crystal, space group, case, method, remark, average outward displacement of the defect's nearest neighbors [Å], max. displacement of host atoms [Å]
TaMoSSe3, P3m1, "neutral V_Mo center, simulation box of 24 atoms", PBE+D3(BJ), -, 0.008, 0.108
InGa2Al3P6 (indium gallium aluminum phosphide), Cm, "neutral V_P center (site 1 of 6), simulation box of 36 atoms", PBEsol, -, -0.251, 0.445
Cu3Sn, P63/mmc, "neutral Cu vacancy, 24-atom cell", PBEsol, -, -0.022, 0.116
ordered Ga0.75Al0.25As, P3m1, "neutral V_Ga center (site 3 of 3), simulation box of 32 atoms", PBEsol, -, -0.241, 0.316
ordered Sn0.5Si0.5O2, Cmmm, "neutral Sn_Si center, 24-atom supercell at +1.5% (010) epitaxial strain, {110} in tetragonal indexing", PBEsol, -, 0.183, 0.216
Ga2AlPAs2, P3m1, "neutral Ga_As center (next to 4 Ga), simulation box of 24 atoms", PBE, -, 0.018, 0.058
SiGe, Ama2, "neutral Si vacancy (next to 1 Ge and 3 Si), 32-atom cell", r²SCAN, doubtful: a label or description may not fit the structure that was computed, -0.590, 2.285
GeBiSbTe4, R3m, "neutral Te-on-Ge antisite, 28-atom cell", rev-vdW-DF2, -, 0.338, 0.377